First-principles data

With r2SCAN meta-GGA, we obtain for Hg4ZnMgSe4Te2 in Cm, No. 8 (at 4 GPa) a V/N of 28 Å³/atom.
With v2-sregTM, we obtain for calcium iron tungsten oxide (Ca2FeWO6) in Fm-3m, No. 225 (remark: doubtful: the run may have ended in a false, metastable or unconverged electronic or spin state) a net spin moment of 0.2 μB/atom.
With GLLB-SC, we obtain for titanium tin carbide (TiSn3C4) in P3m1, No. 156 a calculated bandgap energy of 1.5 eV.
With PET-MAD-S 1.6 (machine-learned potential), we obtain for Be4ZrTi in Immm (+1% biaxial strain in the (001) plane) a V/N of 13 Å³/atom.